Task: estimate the DFT (PBEsol) result for LaWSbO₆ (space group #14).
Answer: ΔE_f -2.36 eV per atom

Q: What does r2SCAN meta-GGA give for Y2MnIr5B2 (space group P4/mbm)?
A: The ΔE_f is -0.75 eV per atom.

Task: estimate the r2SCAN meta-GGA result for Sr₂Th₃Si₃C (space group #193).
Answer: ΔE_f -0.52 eV per atom

Task: estimate the HSE06 hybrid DFT result for NaAgGa₂O₄ (space group #164).
Answer: ΔE_f -1.59 eV per atom

Q: What does r2SCAN meta-GGA give for AgGe₂₀O₃₆ (space group #2)?
A: The ΔE_f is -1.68 eV per atom.

Q: What does r2SCAN+U give for delafossite AgFeO₂ (space group #166)?
A: The ΔE_f is -1.17 eV per atom.

Q: What does r2SCAN meta-GGA give for Mg3In28CrN32 (space group P1)?
A: The ΔE_f is -0.16 eV per atom.

Q: What does HSEsol give for Li₃Y₇Ge₂S₈ (space group #1)?
A: The ΔE_f is -1.88 eV per atom.

Q: What does r2SCAN+U+rVV10 give for Cu₂PoO₄ (space group #88)?
A: The ΔE_f is -0.99 eV per atom.

Task: estimate the r2SCAN+rVV10 result for Cs-I (no spin).
Answer: ΔE_f 0.00 eV per atom

Task: estimate the r2SCANh result for Ca₂Be₁₉N₁₄ (space group #1).
Answer: ΔE_f -1.17 eV per atom

Q: What does r2SCAN meta-GGA give for KTl₃Cr₂V₂Cl₁₀F₂ (space group #1)?
A: The ΔE_f is -1.71 eV per atom.